Computed values

- Pd8Al2Si [C2/m]: r2SCAN main component Vzz of the EFG tensor at Al 1.46 ×10²¹ V/m², EFG asymmetry parameter η at the Al site 0.13, size of the Al NMR quadrupolar coupling CQ 5.16 MHz, frequency of the uppermost Al NQR line 1.54 MHz, main component Vzz of the EFG tensor at Si -1.13 ×10²¹ V/m², EFG asymmetry parameter η at the Si site 0.55
- Y4SbAs2P [P2/m]: r2SCAN+rVV10 ε2^inter(3 eV) 8.6, ε2^inter(5 eV) 9.0